DFT results

F-covered bixbyite In2O3(111) with 3.4 F atoms per nm², ligand transfer F* + BCl3 → Cl* + BFCl2, which hands Cl to a top In atom (originally bonded to 3 O and 3 F), lateral cell area of 1.78 nm² by rev-vdW-DF2//r2SCAN+rVV10 (remark: not checked against measurements) → E(most strongly bound state found) − E(separated reactants) -2.54 eV, energy change from the most tightly bound state found to the separated products 1.62 eV
fluorinated monoclinic ZrO2(-111), with 18.0 F per nm², ligand transfer F* + TiCl4 → Cl* + TiFCl3, which hands Cl to a top Zr atom (originally bonded to 5 F and 3 O; already with 1 Cl in place of as many F), 1.33 nm² cell by HSE06-D3(BJ)//r2SCAN+rVV10 (remark: not checked against measurements; the starting surface has a lower form; the surface is metastable, as it has a lower form) → E(most strongly bound state found) − E(separated reactants) -1.33 eV